Calculated properties

Within r²SCAN+rVV10, polar orthorhombic (Pca21) ZrO2 with Nb on 6.25% of the cation sites and N on 3.12% of the anion sites (zero stress, single Zr30Nb2O62N2 SQS, homogeneous polarization switching via the tetragonal phase) is found to have a mean anion travel with respect to the cation sublattice of 0.566 Å and an average dynamical charge per anion along the switching path of -1.97 e.

polar o-ZrO2 co-doped on the cation sublattice with Sr (6.25%) and Mo (6.25%) (zero stress, single Zr28Sr2Mo2O64 SQS, homogeneous polarization switching via the tetragonal phase) was studied in r²SCAN+rVV10, where its mean anion travel with respect to the cation sublattice equals 0.535 Å and its average dynamical charge per anion along the switching path equals -1.99 e.

wurtzite AlN co-doped with Zn (8.33% of cation sites) and Ge (8.33% of cation sites) (zero external stress, single Al40Zn4Ge4N48 SQS cell, concerted ferroelectric switching via layered hexagonal geometry) was studied in r²SCAN+rVV10, where its mean anion travel with respect to the cation sublattice equals 1.198 Å and its average dynamical charge per anion along the switching path equals -2.98 e.

Within r²SCAN+rVV10, wurtzite AlN co-doped with Zn (8.33% of cation sites) and Ti (8.33% of cation sites) ((0001) epitaxial film, biaxial strain of -2%, alloy modelled by one Al40Zn4Ti4N48 SQS, spatially uniform P reversal passing through hexagonal BN-like layers) is found to have a mean anion travel with respect to the cation sublattice of 1.241 Å and an average dynamical charge per anion along the switching path of -2.93 e.

hexagonal wurtzite AlN with a cation-site Si fraction of 2.08% and an anion-site C fraction of 2.08% (zero external stress, single Al47SiCN47 SQS cell, concerted ferroelectric switching via layered hexagonal geometry) was studied in r²SCAN+rVV10, where its mean anion travel with respect to the cation sublattice equals 1.177 Å and its average dynamical charge per anion along the switching path equals -2.99 e.

Within r²SCAN+rVV10, Pca2₁ ZrO2 with 6.25% La on cation sites, compensated by vacancies on 1.56% of O sites ((111) thin film, in-plane biaxial strain 0%, one Zr30La2O63 quasirandom supercell, homogeneous ferroelectric switching with the path passing through the tetragonal polymorph) is found to have a mean anion travel with respect to the cation sublattice of 0.510 Å and an average dynamical charge per anion along the switching path of -1.97 e.

Within r²SCAN+rVV10, polar o-HfO2 co-doped on the cation sublattice with La (3.12%) and V (3.12%) (at zero stress, one Hf30LaVO64 SQS realization, spatially uniform switching, roles of polar and spacer layers exchanged) is found to have a mean anion travel with respect to the cation sublattice of 0.532 Å and an average dynamical charge per anion along the switching path of -1.93 e.

Within r²SCAN+rVV10, wurtzite AlN co-doped with Ca (8.33% of cation sites) and Zr (8.33% of cation sites) ((0001) epitaxial film, biaxial strain of -2%, alloy modelled by one Al40Ca4Zr4N48 SQS, spatially uniform P reversal passing through hexagonal BN-like layers) is found to have a mean anion travel with respect to the cation sublattice of 1.237 Å and an average dynamical charge per anion along the switching path of -2.94 e.

Within r²SCAN+rVV10, polar o-HfO2 with 12.5% of the cations replaced by Ce ((001) thin film, in-plane biaxial strain 0%, one Hf28Ce4O64 quasirandom supercell, homogeneous ferroelectric switching with the path passing through the tetragonal polymorph) is found to have a mean anion travel with respect to the cation sublattice of 0.538 Å and an average dynamical charge per anion along the switching path of -1.93 e.